First-principles data

MACE-MPA-0 (machine-learned potential) gives Sr2WO4 (I4/mmm) a lowest optical phonon frequency at Γ (imaginary shown as negative) of 70.16 cm^-1. LC-ωPBE gives BaCoH6Na (F-43m, #216) a calculated band gap of 9.66 eV. DFT (PBEsol) gives Hg2MgTe5Zn2 (F222, #22) (remark: doubtful: it relaxed to a cell whose proportions differ from the given one's by over 8%) a volume of 31.6 Å3/atom. r2SCAN meta-GGA predicts that Fe5Sc4Zr (P4/mmm, #123) (at 4 GPa) (remark: doubtful: the run may have ended in a false, metastable or unconverged electronic or spin state) has a lattice parameter along the a axis of 3.205 Å, a c lattice constant of 15.14 Å, a mass density of 5.874 g/cm3, an avg. NN distance rNN of 2.696 Å, a minimum first-shell distance around Sc of 2.655 Å and a largest Sc–ligand distance in the first coordination shell of 2.812 Å. revTPSS gives AsGa4N2P (P3m1, #156) a density of electronic states g(E) within roughly 0.2 eV on either side of the Fermi level of 0.080 states/eV per atom. r2SCAN meta-GGA predicts that Mg2Pt2Ga3 (C2/m) has a density of electronic states g(E) within roughly 0.2 eV on either side of the Fermi level of 0.243 states/eV per atom. DFT-LDA predicts that Ag8P2Sb (C2/m, #12) (remark: doubtful: it includes the strain energy of another functional's geometry) has an enthalpy of formation of 0.16 eV per atom. HSE06 hybrid DFT predicts that Cl6CuInTi (P312, #149) (+0.75% biaxial strain in the (0001) plane) has a calculated Eg (direct) of 1.575 eV.